LAK on r2SCAN geometries gives an In atom (with a share of the trapped electrons; neighbours O at 2.10, 2.23, 2.31, 2.43 and 2.45 Å; nearest metal In at 2.81 Å; 2.02 Å from the defect) at an O vacancy (charge 0; the missing O was bonded to 3 In and 1 Ga; nearest metals In at 2.0 Å, Ga at 2.0 Å, In at 2.2 Å, In at 2.5 Å and Zn at 3.5 Å) in amorphous InGaZnO4 with a low mass density of 4.75 g cm⁻³ (remark: such values missed their lab check, which had only other elements; a learned potential made the glass) a ¹¹⁵In quadrupole coupling C_Q (eQV_zz/h) of -342 MHz and a quadrupolar asymmetry of 0.20.